PBEsol predicts that CoRu3Ni2Ga6 (space group I4mm) has a ΔH_f of -0.36 eV atom⁻¹.

HSE06 gives a (110)-oriented Ir2O2F3 surface (space group C2/c) (t_film = 8.7 Å) (remark: doubtful) a calculated smallest direct gap of 0.327 eV.

PBEsol predicts that the (010) surface of La3In2 (space group Immm) (7.4 Å film) has a D(E) averaged from about 0.2 eV below to about 0.2 eV above E_F of 1.258 states/eV per atom.

PET-OMAD-S (machine-learned potential) gives a (100)-oriented AuPdTi surface (space group I4mm) (t_film = 8.3 Å) an E_surf of 2.22 J/m².